PBEsol on HSE06 geometries gives Bi on Zn's site in wurtzite ZnO (P63mc) (charge +2, spin 1/2, about C3v symmetry, nucleus: Zn with 4 O at 1.93 to 2.08 Å, 2.08 Å from the atom with the most spin, mean of 3 alike) (remark: another electronic state than HSE06's; not a gapped ground state in this method) a ⁶⁷Zn quadrupolar coupling constant CQ of 21.6 MHz and a N↑ − N↓ in the atom's Voronoi cell of 0.003 electrons.